First-principles data

According to WC, bcc tantalum (remark: doubtful: it includes the strain energy of another functional's geometry) has an energy relative to the Cccm structure of -109.4 meV/atom.